Calculated properties

- α-cristobalite SiO2(101) surface with 4.9 single silanol groups per nm², C atom (bonded to H, O and 2 C) of intact adsorbed InMe2(OiPr), coverage 0.61 × 10¹⁴ cm⁻²: r²SCAN+rVV10 (remark: at best metastable, as a reacted form is lower) bond length C-H 1.10 Å, bond length C-O 1.44 Å, bond length C-C 1.52 Å, height above the adsorbate-free surface's top heavy atom 2.5 Å